Calculated properties

## AsHg<sub>3</sub>ISe<sub>4</sub>, two-dimensional crystal, +2% in-plane biaxial strain
RPBE results
calculated min. direct gap: 1.845 eV